At the HSE06 level, SSe3SiSn2 [Cm, #8] (39% unlike-species pairs, Cm ordering) (remark: doubtful: it relaxed to a cell whose proportions differ from the given one's by over 8%) shows an energy per atom referenced to the Cm-ordered phase with 56% unlike pairs of 2.910 meV/atom.